Benchmark for La2Si2O7 (P21/c)

Density: calculated: HSE06 5.14 g/cm³ | lab: 4.71 g/cm³ (type G (pseudo-orthorhombic, P21/n), powder, X-ray density); 4.85 g/cm³ (monoclinic); 4.61 g/cm³ (type G (pseudo-orthorhombic, P21/n), powder, 293 K, pycnometer)